Calculated properties

- Ba4BiGaSb2O12 (P4/m): r²SCAN clamped-ion permittivity ε∞ computed with the r2SCAN functional 4.88
- InSbSe (Pm): r²SCAN clamped-ion permittivity ε∞ computed with the r2SCAN functional 7.80
- Cd2GeTe4 (I-4): r²SCAN clamped-ion permittivity ε∞ computed with the r2SCAN functional 9.74
- C2H4B7N7 (Pm): r²SCAN clamped-ion permittivity ε∞ computed with the r2SCAN functional 3.48
- MgZn2O3 (Imm2): r²SCAN clamped-ion permittivity ε∞ computed with the r2SCAN functional 3.70
- Na3BiSe3 (I-43m): r²SCAN clamped-ion permittivity ε∞ computed with the r2SCAN functional 4.45
- YBiO4 (C2/c): r²SCAN clamped-ion permittivity ε∞ computed with the r2SCAN functional 5.65
- MgO (Fm-3m): r²SCAN clamped-ion permittivity ε∞ computed with the r2SCAN functional 2.99 [measured: electronic permittivity 2.95 (square of refractive index)]
- K4Tl8La4SeS11 (Pm): r²SCAN clamped-ion permittivity ε∞ computed with the r2SCAN functional 5.66
- SiB4O8 (C2): r²SCAN clamped-ion permittivity ε∞ computed with the r2SCAN functional 2.61
- Sr2ZrTi(BO3)4 (R-3): r²SCAN clamped-ion permittivity ε∞ computed with the r2SCAN functional 3.47
- LiSbP2S6 (R3): r²SCAN clamped-ion permittivity ε∞ computed with the r2SCAN functional 6.18